First-principles data

AuAgSr2O4 (C2/m) | DFT-PBEsol | conduction-band effective mass 1.32 m_e